DFT results

Cs2H4AsPO8 [#6] by r2SCAN+rVV10 (remark: doubtful: the cell and its end members may not have kept one structure) -> mixing energy relative to CsH2AsO4 and CsH2PO4 in the P21/m structure 2.091 meV/atom